Simulation summary

RbTlGeSe₂S [C2/m]; r2SCAN+rVV10; principal EFG component V_zz at the Ge site: 6.12 ×10²¹ V/m²; η_Q(Ge): 0.87; magnitude of the Ge quadrupole coupling constant: 29.0 MHz; position of the highest-frequency peak in the germanium NQR spectrum: 4.53 MHz; principal EFG component V_zz at the S site: -14.4 ×10²¹ V/m²; η_Q(S): 0.60
cesium potassium tungsten fluoride (CsKWF₆) [P3̄1c]; HSE; computed direct band gap: 2.10 eV
CeUVO6 [P-31c]; r2SCAN+U; in-plane electron effective mass m*_ab: 26 m_0
Ba₁₂Pt₅Au intermetallic [C2/m]; r2SCAN+rVV10; cell volume per atom: 45.1 A^3/atom